Computed values

With r2SCAN+rVV10, we obtain for a free-standing (101) slab of polar orthorhombic (Pca21) HfO$_2$ with 8 cation layers (polar c axis, 36 Å² surface cell with 3 H$_2$O adsorbed per face and 1 H⁺ moved from the P+ face to the P− face) (remark: not checked against measurements; the bare film is only metastable) a reaction energy per cell of the bare film taking up H$_2$O (negative when exothermic) of -11.120 eV.

Calculations on a free-standing (101) slab of polar orthorhombic (Pca21) Hf$_{0.5}$Zr$_{0.5}$O$_2$ with 8 cation layers (P ∥ c, alt. Hf/Zr planes, O swapped for 2 Cl on both sides, 1× per side per 37 Å²) with r2SCAN+rVV10 (remark: not checked against measurements; includes the effect of the field from its faces' net charge; the bare film is only metastable; it may have no barrier to the lower form; only metastable) yield a substitution energy per O replaced with 2 Cl, relative to the clean slab, with HCl as reactant and H$_2$O as by-product (negative if exothermic) of -2.862 eV.

With r2SCAN+rVV10, we obtain for an isolated slab with 5 metal-atom layers built from bulk Fm-3m ZrO$_2$ in the (111) orientation (1 HF adsorbed on each surface per 45 Å² cell) (remark: not checked against measurements; the film left that phase as it relaxed, and what it became depends on the search; the bare film was held to its symmetry) a ΔE$_{ads}$ per HF vs. the bare slab (exothermic if negative) of -2.622 eV.